According to r²SCAN, a near-interface V_Ga at HfO2/GaAs(110) (distance 3.3 Å into GaAs from interface 2, (110) lower face of GaAs meeting HfO2, site coordinated by 4 As) (remark: one site in one model; shallow levels aren't counted; the defect moves or rebonds away from this site) has a stable defect charge at E_F − E_V = 0, with E_V that of GaAs of 1 e and an equilibrium charge state with E_F at the conduction band edge of GaAs of -3 e. At the TASK level, a missing As atom with added F near the Al2O3-on-Ga-terminated-GaAs(001) interface (1.7 Å beneath interface 1 in GaAs, upper cation-terminated (001) GaAs–Al2O3 interface) (remark: one site in one model; shallow levels aren't counted; includes a wider rearrangement of the stack; its depth differs with its charge) shows a stable defect charge at E_F − E_V = 0, with E_V that of GaAs of 2 e and an equilibrium charge state with E_F at the conduction band edge of GaAs of -2 e. At the TASK level, interstitial H near the interface of pseudomorphic In0.5Ga0.5P on GaAs(001) (4.2 Å into the GaAs from interface 1, bonded to 1 As + 1 Ga at charge +1, bonded to 1 Ga at charge -1) (remark: one site in one model; shallow levels aren't counted) shows a stable defect charge at E_F − E_V = 0, with E_V that of GaAs of 1 e and an equilibrium charge state with E_F at the conduction band edge of GaAs of -1 e.